- AgBC4N4 [P-43m]: r²SCAN median energy of the optical transitions 8.192 eV
- Sr2Pd3CuBi4 [P-4m2]: r²SCAN energy of formation -0.55 eV per atom
- TiFe3Cd2 [P4/mmm]: r²SCAN (remark: doubtful) computed band gap 0.00 eV
- Mg4PdAg2 [R-3m, No. 166]: PBEsol volume 18.8 Å³ per atom
- Pt6Cu2Zn [Fmmm, No. 69], cell parameters taken from Au6Cu2Zn: HSE12s (remark: doubtful: it relaxed to a cell whose proportions differ from the given one's by over 8%) density of states within about 0.2 eV of the Fermi level 0.461 states/eV per atom
- GaAl5P5As [P3m1, No. 156], -2.4% (0001) biaxial strain: sX-LDA computed band gap 1.30 eV
- Mo2NiCo [P4/mmm, No. 123]: PBEsol (remark: doubtful) lowest optical phonon at the zone centre (negative if imaginary) 147.6 cm⁻¹
- RbAgC2N2 [R-3m, No. 166]: PET-MAD-S 1.6 (machine-learned potential) volume 27.0 Å³ per atom